According to r²SCAN, P substituting for W at the coincidence interface of tetragonal WSi2(110) with Ta-terminated WC-type TaN(0001) (most stable site, one solute atom per 0.71 nm², matched at 4:9 surface cells, rotated by 0.2°, TaN strained by 3.1% and 2.3%) (remark: an idealized interface, with no sites tried inside the TaN) has a r$_{min}$(P–Si) measured from the solute of 2.32 angstrom, a r$_{min}$(P–W) measured from the solute of 2.60 angstrom, a r$_{min}$(P–Ta) measured from the solute of 2.69 angstrom, a net Bader charge of the P solute of -1.44 e and a site volume of the P solute from Voronoi tessellation of 14.6 Å3.